Calculated properties

GdLuNi₄Al₁₀ (C2/m)
functional: PBEsol
formation energy from the elements: -0.6 eV atom⁻¹